{"compound": "BaAgScTe₃", "space_group": "Cmcm, No. 63", "system": "temperature: 600, bands: hse06, carriers: electrons, doping: 19", "method": "strained cells' stresses (r2SCAN)", "longitudinal modulus used as AMSET input [GPa]": 68}